DFT results

| Formula | Space group | Theory | Mixing energy relative to BaNCSCl and PbNCSCl in the P21/m structure [meV per atom] |
|---|---|---|---|
| monoclinic BaPbN2C2S2Cl2 | Pm | rev-vdW-DF2 | 7.478 |